First-principles data

DFT (PBEsol) run on CdMnTe2 (space group Cm), +3% uniaxial deformation along [100], cell otherwise fixed (remark: doubtful) finished: harmonic average of the effective mass of holes over crystal directions = 0.364 m_0, energy difference ΔE with respect to the unstrained lattice = 4.951 meV per atom
vdW-DF-C09 run on InAl5As6 (space group Pmm2) finished: harmonic average of the effective mass of holes over crystal directions = 0.376 m_0
TPSS run on GeSi6 (space group R3m), +2% biaxial strain parallel to (0001) finished: harmonic average of the effective mass of holes over crystal directions = 0.222 m_0
RPBE+D3(BJ) run on InGaSe2 (space group P6_3mc) finished: harmonic average of the effective mass of holes over crystal directions = 0.171 m_0
optB88-vdW run on Ruddlesden–Popper Ba3Zr2O7 finished: harmonic average of the effective mass of holes over crystal directions = 1.370 m_0
DFT (PBEsol) run on Ga4Al3P7 (space group R3m) finished: harmonic average of the effective mass of holes over crystal directions = 0.276 m_0
rev-vdW-DF2 run on Ga2PCl (space group R3m) (remark: doubtful) finished: harmonic average of the effective mass of holes over crystal directions = 1.028 m_0
optB88-vdW run on NaNbO2S (space group P4/mmm), pressure: 10 GPa (remark: doubtful) finished: harmonic average of the effective mass of holes over crystal directions = 0.215 m_0
PBE+D3(BJ) run on TiSnS2Se2 (space group P3m1), lattice fixed to that of HfSnS2Se2 (remark: doubtful: the gap is so narrow that the bands may be inverted) finished: harmonic average of the effective mass of holes over crystal directions = 0.186 m_0
DFT (PBE) run on P2Se3 (diphosphorus triselenide), two-dimensional crystal, +2% in-plane uniaxial strain perpendicular to the shortest lattice vector, other dimensions fixed (remark: doubtful: it relaxed to a cell whose proportions differ from the given one's by over 8%) finished: harmonic average of the effective mass of holes over crystal directions = 4.283 m_0, energy difference ΔE with respect to the unstrained lattice = 2.218 meV per atom, uniaxial stress (tension positive) = 0.646 N/m
RPBE run on SnGeHfSiO8 (space group Imm2) finished: harmonic average of the effective mass of holes over crystal directions = 1.560 m_0
DFT (PBEsol) run on NiCdTi2O6 (space group R3), lattice fixed to that of NiZnTi2O6 (remark: doubtful) finished: harmonic average of the effective mass of holes over crystal directions = 2.709 m_0